orthorhombic Cu$_6$Zn$_2$Al in Immm, no. 71 | GGA-PBEsol | e-ph-limited resistivity at 300 K, minimised over current direction: 3.68 μΩ·cm | electrical resistivity anisotropy ratio (max/min): 1.08 | ρ$_{ph}$(77 K) from Ziman's resistivity formula: 0.63 μΩ·cm | relative temperature coefficient of the electron-phonon resistivity, d(ln ρ)/dT, at 300 K: 0.361 % per K | Drude relaxation time at 300 K: 16.7 fs | Drude plasma frequency ω$_p$ from PBEsol: 8.73 eV
tetragonal NiCu$_3$Zn$_2$ in P4/mmm, no. 123 | GGA-PBEsol | e-ph-limited resistivity at 300 K, minimised over current direction: 2.75 μΩ·cm | electrical resistivity anisotropy ratio (max/min): 1.37 | ρ$_{ph}$(77 K) from Ziman's resistivity formula: 0.51 μΩ·cm | relative temperature coefficient of the electron-phonon resistivity, d(ln ρ)/dT, at 300 K: 0.362 % per K | Drude relaxation time at 300 K: 27.0 fs | Drude plasma frequency ω$_p$ from PBEsol: 7.35 eV